At the DFT-PBEsol level, N interstitial at the coincidence-site-lattice interface between NiAl(110) and Ta-terminated TaN(0001) with the WC structure (one solute atom per 1.51 nm², matched at 13:20 surface cells, rotated by 16.1°, TaN strained by 1.5% and -0.6%) (remark: not checked against measurements; an idealized interface, with no sites tried inside the TaN) shows a ΔE_seg for the preferred segregation site, vs an interstitial site in bulk NiAl (<0 = bound) of -2.80 eV.
At the RPBE level, interstitial O at the metastable form of the coincidence interface of NiAl(110) with N-terminated wurtzite AlN(000-1) (one solute atom per 0.93 nm², matched at 8:11 surface cells, rotated by 12.4°, AlN strained by 3.7% and -2.7%) (remark: not checked against measurements; an idealized interface, with no sites tried inside the AlN; the clean interface may be only metastable) shows a ΔE_seg for the preferred segregation site, vs an interstitial site in bulk NiAl (<0 = bound) of -2.44 eV.